DFT results

Calculations on an isolated system of one neutral cadmium atom and one neutral mercury atom (lowest electronic state found, relative to the separate atoms) with scalar-relativistic PBE0 (remark: not checked against measurements) yield a V(r = 2.6 Å) of 0.426 eV, a V(r = 2.8 Å) of 0.155 eV and a V(r = 3 Å) of 0.033 eV.

Calculations on the reaction MoH2(Cp)* → MoH2* + (Cp)* on Si-terminated tetragonal MoSi2(112) with optB88-vdW//rev-vdW-DF2 (remark: the same calculation in rev-vdW-DF2 missed its lab check; a much lower path may exist; the saddle is mainly another motion than the bond's breaking) yield an energy barrier for the surface reaction from the adsorbed initial state of 1.62 eV.

With DFT (PBEsol), we obtain for polar o-ZrO₂ with 6.25% of the cations replaced by Ce ((001) film at -3% biaxial strain, one quasi-random Zr30Ce2O64 cell, single domain, axis 1 the long one and 3 along the polarization as counted from fluorite) (remark: not checked against measurements) a stiffness tensor element c11 of 438 GPa, a stiffness tensor element c22 of 372 GPa, a stiffness tensor element c33 of 405 GPa, a stiffness tensor element c23 of 158 GPa, a stiffness tensor element c13 of 150 GPa and a stiffness tensor element c12 of 211 GPa.

With optB88-vdW//r2SCAN+rVV10, we obtain for the reaction O-H* + MoCl5 → O-MoCl4* + HCl at a full inhibitor layer of 3-hexyne (bound by hexyne + H* → C6H11*; 2.7 per nm²), less one molecule per cell, on amorphous TiO₂ surface with an OH density of 4.1 nm⁻² (1.46 nm² cell) (remark: not checked against measurements; an unconfirmed saddle; its electronic state is in doubt; one patch of a glass that a learned potential made) a transition-state energy relative to the separated reactants of -0.36 eV, a transition-state energy relative to the adsorbed state of 1.00 eV and a transition-state energy difference between the inhibited and uninhibited surfaces (inhibited − uninhibited, each at its best site) of 0.53 eV.

Calculations on a Ta atom (in C8H24N4Ta; bonded to 4 N, and to 2 W of the surface) of reacted Ta(NMe2)5 (split into C8H24N4Ta (on W) and C2H6N (on W)) on bare W(110) (coverage 0.88 per nm²) with PBEsol ΔSCF on r2SCAN+rVV10 geometries (remark: not checked against measurements; other products may be lower; less sure for a transition metal in a compound) yield a core-level Ta 4f7/2 binding-energy shift (relative to Ta bonded to 5 N in gaseous Ta(NMe2)5, after adding the adsorbate-free surface's work function) of -0.77 eV.

Calculations on the first intermediate in the aqueous cleavage of the Si-Si bond of SiH(SiH3)(OH)-SiH3 (a cluster model of silicon) by water (3 further explicit waters, in pure water, associative path; at this point: adduct) with ωB97M-V/SMD//B3LYP-D4 yield a Wiberg bond index of the Si–Si bond to the leaving group of 0.93, an IAO charge on the central Si atom of 0.79 e and an intrinsic atomic orbital (IAO) charge of the departing silicon of 0.30 e.

With RPBE//r2SCAN+rVV10, we obtain for the reaction H* + H* → H2(g) (recombinative desorption) at facing atoms of two dimer rows (Si-H and Ge-H) on otherwise unpassivated Si(001)-(2×1) (2.36 nm² cell) (remark: not checked against measurements; a bare dimer is flat rather than buckled in some state; a state with two lone dangling bonds may have a lower, spin-polarized form; includes a rearrangement after desorption; its electronic state is in doubt) an E_des of the gaseous product of -0.83 eV.

With PBE0-D3(BJ)//ωB97X-D3(BJ), we obtain for the removal of CH₃ from gaseous C₃H₈ to leave C₂H₅ (parent molecule: propane) (remark: not checked against measurements) a bond cleavage energy at 0 K of 3.65 eV.

With RPBE//PBE0-D3(BJ), we obtain for the gas-phase reaction Sc(Me-amd)Cp2 → Sc(CH3NC(CH2)NCH3)Cp + CpH (Me-amd: N,N'-dimethylacetamidinate) (remark: not checked against measurements) a molar enthalpy of reaction at 298 K of 214.9 kJ mol⁻¹.

Calculations on substitutional N at a site 1.2 Å below the Rh(110) surface (N relaxes off the site) with r2SCAN+rVV10 on rescaled rev-vdW-DF2 geometries (remark: the same calculation in rev-vdW-DF2 missed its lab check on pure metals; metastable, as a structure with a displaced host atom lies lower) yield a substitutional impurity formation energy (μ_N set by gaseous NH₃ minus 3/2 H₂, μ_Rh by bulk solid Rh) of 1.79 eV and an energy of the impurity at this site relative to the same kind of site 5.2 Å deep (negative means more stable here) of -1.74 eV.

With DFT (r2SCAN), we obtain for low-density amorphous InGaZnO₄ (5.53 g/cm³) with one O atom replaced by N (charge +1, as N bonded to an O, with O bonded to Ga at 1.85 Å, Zn at 2.22 Å, and N bonded to Ga at 1.88 Å, Zn at 1.89 Å, In at 2.13 Å) (remark: a learned potential made the glass) an interatomic distance of the O–N bond of 1.505 Å, a highest local vibrational mode frequency of the defect (harmonic, frozen host) of 862 1/cm, a net charge on that O (Bader partitioning) of -0.89 e and a net charge on that N (Bader partitioning) of -0.91 e.

With ωB97M-V/SMD//B3LYP-D4, we obtain for the cleavage of the Si–Sn bond by aqueous OH⁻ in the SiF₃-SnH₃ cluster model of SiGeSn (3 further explicit waters, etchant at 1 mol/L, associative path) (remark: this method missed its lab check; in ωB97M-V/SMD it lies below a neighboring minimum, so is no barrier from that side) a Gibbs free energy change at 25 °C from the separated reactants to transition state 4 (H-transfer step) of -71.7 kJ mol⁻¹.